DFT results

Ta2VAlN2 in P4/nmm by GGA-PBEsol -> ΔE_f -0.8 eV/atom
trigonal Ga5AlN2Sb4 in P3m1, #156 by r2SCAN meta-GGA -> cell volume per atom 23 Å³/atom